Task: estimate the HSE06 result for a neutral Si vacancy (VSi) (site 5 of 5) in Ti₃Si₅C₈ (Pm) (vs. pure elements, 32 atoms/cell) (remark: doubtful: it includes the strain energy of another functional's geometry).
Answer: E_form 6.65 eV

Q: What does HSEsol give for the (110) surface of V-Pt compound V₂Pt₃ (I4/mmm) (d_slab = 7.6 Å) (remark: doubtful: it includes the strain energy of another functional's geometry)?
A: The γ_surf is 3.04 J/m2.

Task: estimate the LDA result for the (010) surface of K2SrCd2O4 (C2/m) (7.4 Å film) (remark: doubtful: it includes the strain energy of another functional's geometry).
Answer: γ_surf 0.72 J/m2

Q: What does PBEsol+D3(BJ) give for an isolated sheet of Li₂TeI₆ (R3̄) (N = 2 layers)?
A: The hole effective mass (harmonic mean over directions) is 2.698 m0.

Q: What does r²SCAN+D3(BJ) give for barium copper zinc oxide (Ba₂CuZnO₄) (P4/mmm)?
A: The average DOS within approximately ±0.4 eV of the Fermi level is 0.094 states/eV per atom.

Q: What does HSE06 give for the (001) surface of KCuS (Pnma) (12.4 Å film)?
A: The VBM depth below vacuum is 4.63 eV.

Task: estimate the HSE06 result for a neutral Nb vacancy (VNb) in Ti-Nb-Ni compound TiNbNi (Ima2) (24 atoms per supercell).
Answer: average DOS within approximately ±0.4 eV of the Fermi level 0.762 states/eV per atom

Task: estimate the LDA result for ordered InSe₀.₇₅S₀.₂₅ (P1).
Answer: hole effective mass (harmonic mean over directions) 0.292 m0

Task: estimate the r²SCAN+D3(BJ) result for a neutral Br interstitial in NbCl3Br (C2/m) (30-atom cell).
Answer: maximum change in position of a host atom 1.909 Å

Q: What does HISS give for a neutral F vacancy (VF) (5-fold site) in cesium silver fluoride (Cs₂AgF₅) (P4/mmm) (32 atoms per supercell)?
A: The calculated occupied-unoccupied gap is 2.430 eV, the net spin magnetisation per cell is 1 μB and the maximum spin magnetic moment on a single atom is 0.671 μB.

Task: estimate the vdW-DF-cx result for the (100) surface of Ir-Rh-Co compound IrRhCo₂ (I4̄m2) (d_slab = 7.2 Å).
Answer: work function Φ 4.79 eV

Q: What does r²SCAN+SOC give for Nb4W3Mo2 (P-3m1)?
A: The calculated energy band gap is 0.00 eV.

Task: estimate the HSE06 result for a neutral Al-on-Ga antisite defect (AlGa) (next to 3 N) in AlGaNAs (Cm) (vs. pure elements, 36 atoms/cell) (remark: doubtful: it includes the strain energy of another functional's geometry).
Answer: E_form -1.25 eV

Q: What does PBEsol give for Hf6Fe5Rh (C2/m)?
A: The average DOS within approximately ±0.4 eV of the Fermi level is 0.656 states/eV per atom, the near-EF spin polarization is 22.33 % and the maximum spin magnetic moment on a single atom is 0.335 μB.

Task: estimate the HSE06+D3 result for an isolated sheet of CdI2-type vanadium dibromide (P3̄m1) (N = 4 layers) (remark: not the ground state).
Answer: magnetization M 1.00 μ_B/atom

Task: estimate the HSE06 result for a Nb dopant on a Pt site (NbPt) in strontium copper platinum oxide (Sr₃CuPtO₆) (C2/c) (1/4 substitution) (remark: not the ground state; doubtful).
Answer: calculated max. energy gap near EF 1.852 eV

Q: What does r2SCAN give for the (100) surface of Y-Pt-Bi compound Y₂Pt₂Bi (P4/mbm) (d_slab = 3.9 Å)?
A: The nearest-neighbor distance averaged over all atoms is 2.919 Å, the film thickness t from the outermost nuclear positions is 2.901 Å and the minimum interatomic distance is 2.855 Å.

Q: What does LDA give for the Ti-Rh-Pt compound Ti₅Rh₄Pt (P4/mmm)?
A: The average DOS within approximately ±0.2 eV of the Fermi level is 1.171 states/eV per atom.

Q: What does PBEsol give for an Al dopant on a Sn site (AlSn) in La-Pt-Sn compound La₂Pt₃Sn (P6₃/mmc) (1/6 substitution)?
A: The substitutional energy is -0.06 eV.

Task: estimate the PBEsol result for a Ti dopant on a Zr site (TiZr) in Hf-Zr-Mo-Zn compound HfZrMoZn (P4mm) (1/8 substitution).
Answer: average DOS within approximately ±0.4 eV of the Fermi level 0.836 states/eV per atom

Task: estimate the PBEsol result for the (100) surface of neptunium rhodium germanide (NpRh₂Ge₂) (I4/mmm) (d_slab = 4.0 Å).
Answer: nearest-neighbor distance averaged over all atoms 2.519 Å, film thickness t from the outermost nuclear positions 3.212 Å and minimum interatomic distance 2.463 Å

Q: What does r2SCAN give for a neutral Nb-on-Ta antisite defect (NbTa) (site 1 of 2) in hafnium tantalum niobium nitride (HfTa₂Nb₅N₈) (P1) (32 atoms per supercell)?
A: The average DOS within approximately ±0.4 eV of the Fermi level is 0.247 states/eV per atom.

Q: What does r2SCAN give for a Ge dopant on an In site (GeIn) (next to 4 As) in ordered InP₀.₅As₀.₅ (Pmn2₁) (1/16 substitution) (remark: doubtful)?
A: The substitutional energy is 1.31 eV.

Q: What does PBEsol give for magnesium zinc cadmium sulfide (Mg₂ZnCdS₄) (Cm)?
A: The polycrystalline transverse sound velocity is 2.493 km/s and the θD from the mean sound velocity is 297.0 K.